First-principles data

formula & space group & case & method & remark & result \\
\hline
ZrO₂:Ca (Pca2₁, 3.12% cation-site substitution, 1.56% of O sites vacant for charge balance) & - & (001)-oriented film at -2% epitaxial strain, biaxial, one Zr₃₁CaO₆₃ special quasirandom structure, uniform switching through the t-phase & r2SCAN meta-GGA & not checked against measurements & barrier height for polarization switching 34.9 meV per formula unit; total energy change on polarization reversal with the dopant configuration frozen 17.6 meV per formula unit; Ps along c (ΔP/2) 53.3 μC cm⁻² \\
[Ru(H₂O)₆]³⁺(aq) ⇌ [Ru(OH)(H₂O)₅]²⁺(aq) + H⁺(aq) & - & - & r2SCAN-D4/SMD//B3LYP-D4 with 12 explicit outer waters & the same calculation in ωB97M-V/SMD missed its lab check; the method's mean absolute error on like measurements is 2.6 log units & pKa value at 25 °C -2.1 \\
gas-phase dissociative electron attachment e⁻ + LaCl3(NHMe2) → LaCl2(NHMe2) + Cl⁻ & - & - & B2GP-PLYP-D3(BJ)//ωB97X-D3(BJ) & not checked against measurements & thermochemical threshold at 0 K 2.19 eV \\
amorphous SiO₂ with 4.1 OH/nm² & - & band of the O-H stretch of weakly hydrogen-bonded OH bonded to Si (one mode per cell) at the reacting site before the step O-H* + HfCl4 → O-HfCl3* + HCl, lateral cell size 1.5 nm² & rev-vdW-DF2 & such values missed their lab check in r2SCAN+rVV10; one small patch, and a learned potential made the glass & band position (harmonic approximation) 3598 cm-1 \\
In-doped monoclinic ZrO₂ (P21/c) with In on 12.5% of cation sites and charge-compensating vacancies on 3.12% of O sites & - & zero stress, one Zr₂₈In₄O₆₂ special quasirandom structure (SQS) & DFT-LDA & - & mean static dielectric constant at fixed strain 18.5; smallest principal static relative permittivity, strain-clamped 16.0; median principal value of the static relative permittivity tensor, constant strain 18.8; largest principal static εr at constant strain 20.6 \\
CO₂ on the mixed aluminum/nickel-terminated NiAl (110) surface & - & - & r2SCAN+rVV10//rev-vdW-DF2 & the same calculation in rev-vdW-DF2 missed its lab check & Ead (negative = bound) -0.89 eV; formation energy relative to H₂O(g), CH₄(g) and H₂(g) 1.44 eV \\
reaction of HF with In(OH)₂(H₂O)–AsH₂ (model compound for InAs) that cleaves the In–As linkage in aqueous solution & - & 3 added explicit waters, c(etchant) = 1 mol/L, via initial addition of the new group to the metal & ωB97M-V/C-PCM//B3LYP-D4 & this method missed its lab check; the metal has fewer neighbors than in many solids, so may react far more easily than its film; the metal may hold too few waters; ωB97M-V's barriers on metals are below measured ones & Gibbs energy of activation at 25 °C taken as the largest increase from the reactants or any preceding minimum on or off the reaction path 103.7 kJ/mol; log10 of the Eyring rate constant per bond (s⁻¹) at 25 °C and 1 M etchant -5.4 \\
a-Al₂O₃ film with W(110) top and bottom electrodes and 6.2 × 10¹⁴ extra O atoms/cm² & - & at interface 1 & HSE06 hybrid DFT & one small model of the interface; this method failed its lab check on electron barriers & hole barrier height from the Fermi level to the oxide VBM 4.03 eV \\
an isolated pair of neutral Y and Lu atoms & - & lowest electronic state found, relative to the separate atoms & scalar-relativistic r2SCAN & not checked against measurements & interaction energy ΔE_int at 0.8 Å 565.0 eV; interaction energy ΔE_int at 0.9 Å 347.6 eV; interaction energy ΔE_int at 1 Å 217.0 eV; interaction energy ΔE_int at 1.1 Å 137.8 eV; interaction energy ΔE_int at 1.2 Å 89.35 eV; interaction energy ΔE_int at 1.3 Å 58.13 eV \\
otherwise Cl-passivated Si(001)-(2 × 1) surface & - & reaction H2O(g) → OH* + H* (dissociative adsorption) at the two atoms of one dimer (bare Si and bare Si), periodic cell with a 2.36 nm² cross section & HSE06-D3(BJ)//r2SCAN+rVV10 & its k-points omit Γ, so the gap may be too wide & calculated thin-slab Eg including surface states prior to reaction 1.56 eV; highest occupied level of the slab relative to the vacuum level before the reaction -6.32 eV; lowest unoccupied orbital energy of the unreacted slab on the vacuum scale -4.76 eV; calculated band gap of the thin slab at the transition state (surface states included) 2.12 eV; calculated band gap Eg of the thin slab with its surface states in the product-adsorbed configuration 2.28 eV \\
amorphous In-Ga mixed oxide with a molar In-to-Ga ratio of 1:5 & - & O atom (bonded to 3 Ga at 1.84 to 1.97 Å), no defects, quench #1 & LAK on r2SCAN geometries & such values missed their lab check; a learned potential made the glass & ¹⁷O quadrupolar coupling constant C_Q 4.39 MHz \\
clean TiN(100) surface & - & ordered monolayer of the carboxylic acid C13H26O2 (R-COOH → RCOO* + ½ H2, R = dodecyl), 3.2 molecules/nm², 2 per cell & rev-vdW-DF2 & not checked against measurements & grafting energy per molecule from the vapour onto the ungrafted surface (favourable when negative) -3.13 eV; area-normalized reaction energy with respect to the uncoated substrate and the vapor (negative values favorable) -10.0 eV/nm²; Φ_bare 3.18 eV \\
H₂ on Mo(110) with 3.6 preadsorbed Br atoms per nm² & - & simulation cell of 1.12 nm² in the surface plane & rev-vdW-DF2 & this method missed its lab check on clean surfaces; it may split as it lands & weakening of adsorption relative to the clean surface (positive if weaker) 0.03 eV \\
fcc Ir(111) under a thin melt-quenched SiO2 layer & - & layer of 38 atoms per nm², mean of 2 samples, 102 Å² surface cell & r2SCAN meta-GGA & not checked against measurements; a learned potential made the layer & k∥-conserving fraction of electron reflection 0.45; proportion of electrons scattered into another band on reflection 0.48 \\
gaseous ZnMe(OSiMe3) & - & name: methyl(trimethylsiloxo)zinc & ωB97X-D3(BJ) & - & q_Hirshfeld(Zn) 0.57 e; sum of Hirshfeld atomic charges over the CH3 ligand -0.19 e; Hirshfeld charge on the trimethylsiloxo ligand -0.38 e \\
BF₂* on Pt(111) & - & - & rev-vdW-DF2 & this method missed its lab check & formation energy relative to HF(g), BH₃(g) and H₂(g) -3.86 eV \\
dissociation of adsorbed HCO into adsorbed CO and H on Ir(111) & - & - & rev-vdW-DF2 & this method missed its lab check & ETS − EIS, with the adsorbed reactant as initial state 0.51 eV \\
dissociation of adsorbed SiI₃N(CH₃)₂ into SiI₂N(CH₃)₂* and I* on Si-terminated C54 TiSi₂(111) & - & - & RPBE//rev-vdW-DF2 & - & apparent activation energy relative to the gas-phase reactant 0.87 eV \\
the gas-phase reaction HfI(OMe)3 → HfI(OMe)2 + OMe & - & - & ωB97M(2)//PBE0-D3(BJ) & not checked against measurements & bond strength as the dissociation enthalpy at T = 298 K 498.4 kJ/mol \\
Al atom dissolved interstitially in amorphous ZnSnO₃ & - & in charge state +3, EF = (E_VBM + E_CBM)/2, averaged over the most favourable site per cell & PBEsol on r2SCAN geometries & not checked against measurements; a learned potential made the glass & E_sol (ref. bulk Al) -6.50 eV; E_sol (ref. free Al atom) -10.31 eV \\
amorphous In-Ga-Zn oxide (In:Ga:Zn = 2:1:1) & - & In atom (bonded to 5 O at 2.07 to 2.31 Å), defect-free, quenched sample 4 & HSE06 on r2SCAN geometries & such values missed their lab check, which had only other elements; a learned potential made the glass & nuclear quadrupole interaction constant C_Q(¹¹⁵In) -247 MHz \\
gaseous Co(dmamp)3 & - & dmamp: 1-dimethylamino-2-methyl-2-propoxo & PBE0-D3(BJ) & a ground state's spin is unsure & ΔET–Q (E_triplet − E_quintet) 24.7 kJ/mol; energy of the broken-symmetry singlet relative to the quintet 72.9 kJ/mol \\
carbon (C) & Fd3̄m & As-vacancy complex, charge 0, spin 1/2, about C2h symmetry, nucleus: C with 4 C at 1.52 to 1.55 Å, 2.44 Å from the atom with the most spin, mean of 4 alike & r2SCAN on HSE06 geometries & in a test radical the isotropic part was over 25% off the all-electron value & ¹³C Fermi contact term a 8.09 MHz; anisotropic ¹³C HFC A_aniso (A∥ = A_iso + 2A_aniso) 2.27 MHz \\
titanium monosilicide (TiSi) & Pnma & free-standing 0.75 nm thick (001) film, 12 atomic layers, both surfaces Si/Ti-terminated and cleaved 1.13 Å above the next Si/Ti layer & RPBE on rescaled r2SCAN geometries & not checked against measurements & energy ΔE above the bulk crystalline phase (T = 0 K) 0.430 eV/atom; (E − E_bulk)/A at 0 K (A the nominal surface area) 1.71 J/m2 \\
transition state of the gas-phase ligand exchange Mo(CH2CHCH2)Cp(CO)2 + Si2H6 → MoHCp(CO)2 + CH2CHCH2SiH2SiH3 & - & singlet PES & ωB97X-D3(BJ) & - & d(Mo–C) of the breaking bond 2.41 Å; Mayer bond order of the breaking Mo–C bond 0.81; d(Si–H) of the breaking bond 1.72 Å; Mayer bond order of the breaking Si–H bond 0.36; length of the developing molybdenum–hydrogen bond 1.79 Å; BO_Mayer(Mo–H) of the forming bond 0.48 \\
Zn/Si co-substituted wurtzite GaN with cation-site fractions of 8.33% Zn and 8.33% Si & - & (0001) film, equibiaxial strain +2%, one SQS realization, cell contents Ga₄₀Zn₄Si₄N₄₈ & DFT (PBEsol) & not checked against measurements & clamped static relative permittivity perpendicular to the c axis 11.19; static dielectric constant parallel to c at constant strain, ε∥^S 11.88 \\
amorphous Ga-Zn mixed oxide with a molar Ga-to-Zn ratio of 5:1 & - & Ga atom (bonded to 4 O; 3.95 Å from the defect) at an O vacancy holding one H (charge +1; as H on metal; the missing O was bonded to 3 Ga; nearest metals Ga at 2.0 Å, Ga at 2.4 Å, Ga at 2.5 Å, Ga at 3.1 Å and Zn at 3.5 Å) & r2SCAN meta-GGA & such values missed their lab check; a learned potential made the glass & ⁷¹Ga quadrupole coupling C_Q (eQV_zz/h) 15.5 MHz; asymmetry parameter of the nuclear quadrupole interaction 0.76 \\
HfZrO4 & Pc & interstitial H, polar orthorhombic phase, Hf and Zr in alternate (001) planes, charge 0, spin 1/2, about C1 symmetry, nucleus: Zr with 7 O at 2.05 to 2.25 Å, 3.53 Å from the atom with the most spin & HSE06 hybrid DFT & this charge is never the stable one & Voronoi spin population of the atom 0.017 electrons; s contribution to the site's PAW-sphere spin magnetisation 0.004 electrons; d-orbital spin population in the atom's PAW sphere 0.013 electrons \\
dissociation of Ta(NH)Cl₄* into Ta(NH)Cl₃* and Cl* on N-terminated ε-TaN(101̄1) & - & - & harmonic transition-state theory on rev-vdW-DF2 & this method missed its lab check on barriers; a bond is so stretched that an adsorbate may be little more than its pieces; the path may not begin at the reactant's pose & log10(k1/s⁻¹), forward step, T = 200 °C 11.8; log10(k1/s⁻¹), forward step, T = 300 °C 11.9; log10(k1/s⁻¹), forward step, T = 400 °C 11.9 \\
a-InGaZnO (In:Ga:Zn = 3:1:2) & - & In atom (with a share of the trapped electrons; neighbours O at 2.11, 2.22, 2.23 and 2.41 Å; nearest metal In at 2.84 Å; 5.45 Å from the defect) at interstitial H (charge -1; as a hydroxyl; nearest metals Ga at 2.4 Å, In at 2.6 Å, Zn at 2.7 Å, In at 2.7 Å and In at 2.9 Å) & LAK ΔSCF on r2SCAN geometries & not checked against measurements; a learned potential made the glass; metals trap two of the electrons, and in HSE06 such forms are almost never as stable as charge +1; includes a lasting rearrangement of the glass; without the cell's charged background, about 0.2 eV higher per unit of positive charge & In 3d BE shift vs. mean In BE of the defect-free film -0.09 eV \\
SiH₂OC(CF₃)(CHC(CF₃)(O)) adsorbate on Cu(111) & - & - & r2SCAN+rVV10//rev-vdW-DF2 & the same calculation in rev-vdW-DF2 missed its lab check; some starts fell apart, so it may be short-lived & E_form relative to H₂O, CH₄, SiH₄, HF and H₂ gases 8.84 eV \\
decomposition of COOH* to CO₂* and H* on the Sc/Si-terminated (010) surface of ScSi indexed with c < a < b & - & - & harmonic transition-state theory on r2SCAN+rVV10//rev-vdW-DF2 & the same calculation in rev-vdW-DF2 missed its lab check on barriers; the program warned about an electronic state & log10(k1/s⁻¹), forward step, T = 200 °C 4.2; log10(k1/s⁻¹), forward step, T = 300 °C 5.6; log10(k1/s⁻¹), forward step, T = 400 °C 6.7; common logarithm of the rate constant of the back reaction in s⁻¹ per site, at 300 °C and unit coverages -6.4 \\